* MoAsO₄ (P2₁/c, no. 14): r2SCAN+DMFT on the frontier bands at 600 K, paramagnetic gap of the paramagnet by DMFT on the frontier bands 1.8 eV, lasting local moment by DMFT on the frontier bands 1 μB
* Ca₂VO₄ (Pbca, no. 61), bands: r2scan, kelvin: 600: r2SCAN+DMFT on the frontier bands at 600 K, paramagnetic gap of the paramagnet by DMFT on the frontier bands 1.6 eV, lasting local moment by DMFT on the frontier bands 1 μB